Calculated properties

Compound  Space group  Case  Theory  Remark  Result
ordered Na0.5Li0.5NbO3  R3  Li_Nb× (site 1 of 2), 40-site supercell, all Δμ = 0 relative to the elemental phases  vdW-DF-cx  doubtful: it includes the strain energy of another functional's geometry  energy of formation 11.7 eV
Co6MoTa  P4/mmm  Re_Mo, on 1 of 4 sublattice sites  PBE  -  unit-cell parameter a 3.610 angstrom; c-axis lattice parameter 7.215 angstrom; average distance from the dopant site to its 12 nearest neighbors 2.513 angstrom; per-atom volume change ΔV/V0 -0.095 %
manganese metagermanate ilmenite  -  Bi_Ge, on 1 of 8 sublattice sites  PBEsol  -  total spin moment ms of the cell 0.916 Bohr magnetons; maximum atom-resolved spin moment 4.265 Bohr magnetons
Mo2Si8TaW  Cmm2  (010) facet, thickness t = 11.8 Å  revPBE  -  DOS near EF (about ±0.2 eV) 0.385 states/eV per atom
PdSe2  Pa-3  -  PW91  -  DOS near EF (about ±0.4 eV) 0.562 states/eV per atom
Hf3NZn  Cmcm  C_N, on 1 of 6 sublattice sites  PBE  -  substitution energy 1.5 eV
D022 VNi3  I4/mmm  neutral H interstitial, 36-atom cell, Ni-rich  PET-OMat-S (machine-learned potential)  -  energy of formation 0.1 eV
Pt2SeTe3  Cm  (010) surface, 8.0 Å film  PBEsol  -  specific surface energy 0.9 J/m^2
Pb4TeSSe2  I4/mmm  (100) surface, 15.4 Å film  r²SCAN+rVV10  -  calculated bandgap energy 0.5 eV
NiCu2  Fm-3m  (111) surface, 9.5 Å film  WC  doubtful: it includes the strain energy of another functional's geometry  specific surface energy 1.2 J/m^2
ordered MoS1.5Se0.5  P21/m  ultrathin sheet, number of layers: 1  rev-vdW-DF2  doubtful  electron affinity (EA) 4.5 eV
Mg2ZnO3  Immm  neutral Zn vacancy, 30-atom cell, from the pure elements  MACE-MPA-0+D3(BJ) (machine-learned potential)  -  energy of formation 3.7 eV